1. gas-phase dissociative electron attachment e⁻ + CMe4 → tBu⁻ + CH3, parent molecule: neopentane: PBE0-D3(BJ)//ωB97X-D3(BJ) (remark: not checked against measurements) thermochemical threshold at 0 K 3.71 eV
2. Si28B24N54C8H10 model of amorphous SiBCN with 8 at.% hydrogen, reaction Si-N + HF → Si-F + H-N of one molecule with one Si-N bond, at a typical 1.78 Å bond making Si–N–Si angles of 111° and 122°, target Si bonded to 4 N, leaving N to 3 Si: r2SCAN+rVV10 (remark: this method missed its lab check on reaction energies; the glass is a bond-switching model; this glass's gap and easiest reactions may be those of defects) ΔE_rxn (vs. free molecule + empty glass, negative = favourable) -0.79 eV
3. [As(C4H4O6)(OH)] (solvent: water), trigonal pyramidal, singlet, ligand bound by 1 alcohol O and 1 carboxyl O, protonated at alcohol O and carboxyl O; ligand, in any protonation state: L-tartrate: B3LYP-D4/C-PCM with no outer waters bond distance d(O–H) for the H with the most positive atomic charge 0.977 Å, zero-point vibrational energy 281.6 kJ mol⁻¹, CN_As 3
4. gaseous Fe(CO)4(PH3): ωB97M-V//PBE0-D3(BJ) ground-state 2S+1 1
5. methylated a-SiO2 (SiOCH model) with 2.8 Si-CH3 and 1.4 OH per nm², tricarbonyl(2,3-dimethylbutadiene)ruthenium adsorbed on a full inhibitor layer of bis(dimethylamino)dimethylsilane (bound by SiMe2(NMe2)2 + H* → SiC4H12N* + C2H7N; 0.7 per nm²), 1.45 nm² supercell: transition-state theory on HSE06-D3(BJ)//r2SCAN+rVV10 (remark: not checked against measurements; one patch of a glass that a learned potential made; the slab may have a lower form; with estimated vibrations) log10 of the rate coefficient for molecular desorption in s⁻¹ at 150 °C 11.8
6. interstitial B at the (113) twin boundary in C54 TiSi2, one solute atom per 0.72 nm², with a the shortest axis and c the longest: r²SCAN (remark: not checked against measurements; the fracture surfaces are metastable) change in Griffith work of interfacial separation per solute atom (Rice-Wang, negative if embrittling), solute at the energetically preferred site on either fracture surface -0.55 eV, change in work of separation per unit area (solute at its most stable site on either fracture surface) -0.12 J/m^2, solute segregation energy to the free surface of TiSi2, interstitial bulk reference, most favourable site on either fracture surface (negative favours segregation) -1.29 eV
7. Ru(0001)-(2×2) with 0.25 ML of O in hcp sites, C atom (bonded to H, 2 C and Ru, and to Ru of the surface) of intact adsorbed RuCp2, 0.99 nm⁻² coverage: r2SCAN+rVV10 bonded C–H distance 1.14 Å, r(C-C) 1.45 Å, bonded C–Ru distance 2.17 Å, adsorbate–substrate bond distance d(C–Ru) 2.37 Å, height along the surface normal, measured from the adsorbate-free slab's topmost heavy atom 1.2 Å
8. HF adsorbed on clean Ge(100)-p(2×2) with tilted dimers, 1.6 molecules nm⁻², removal of one surface atom as GeF2(g), 1.28 nm² surface cell: rev-vdW-DF2//r2SCAN+rVV10 (remark: not checked against measurements; an upper bound) energy required for removal at the least strongly held site found, any ligands being taken from the surface 2.54 eV
9. cyclo[CH(O)CH2CH2CHCHCH](ads) + O(ads) → cyclo[CH(O)CH2CHCHCHCH](ads) + OH(ads) on Rh(111): harmonic transition-state theory on rev-vdW-DF2 (remark: this method missed its lab check on barriers) log10 of the forward rate coefficient in s⁻¹ per surface site at 200 °C, for unit coverages of the reactants 0.5, log10 of the forward rate coefficient in s⁻¹ per surface site at 300 °C, for unit coverages of the reactants 2.7, log10 of the forward rate coefficient in s⁻¹ per surface site at 400 °C, for unit coverages of the reactants 4.3, 300 °C reverse rate constant per site at unit coverages, log10(k/s⁻¹) 3.4
10. clean (10-10)-oriented GaN surface, reaction C3H8(g) → CH(CH3)2* + H* (dissociative adsorption; CH(CH3)2 goes to the Ga atom and H to the N atom) at two bonded surface atoms (bare Ga and bare N), 1.32 nm² surface cell: rev-vdW-DF2//r2SCAN+rVV10 (remark: r2SCAN+rVV10 missed its lab check on barriers) ΔE‡ (from the adsorbed state) 1.16 eV, transition state energy with respect to the isolated reactants 0.76 eV, reverse activation energy 2.34 eV, overall energy barrier (largest rise from any state to a later one) 1.16 eV
11. the gas-phase dissociative ionization e⁻ + AlMe2(acac) → AlMe(acac)⁺ + CH3 + 2 e⁻, acac: acetylacetonato: PBE0-D3(BJ)//ωB97X-D3(BJ) (remark: not checked against measurements) thermochemical threshold at 0 K 8.57 eV
12. isolated slab with 10 metal-atom layers built from bulk ferroelectric Pca21 ZrO2 in the (111) orientation, polar along c, added OH⁻/H⁺ ion pairs at 1 per 46 Å² cell, anion on the positive face and cation on the negative: r2SCAN+rVV10 (remark: not checked against measurements) mean bond distance from O to its 2 nearest-neighbor cations at the surface the polarization points toward 2.03 Å, average Bader charge on O atoms bonded to 2 cations at the positively polarized surface -1.28 e, mean bond distance from O to its 3 nearest-neighbor cations at the surface the polarization points toward 2.19 Å, average Bader charge on O atoms bonded to 3 cations at the positively polarized surface -1.33 e, mean bond distance from O to its 4 nearest-neighbor cations at the surface the polarization points toward 2.20 Å, average Bader charge on O atoms bonded to 4 cations at the positively polarized surface -1.35 e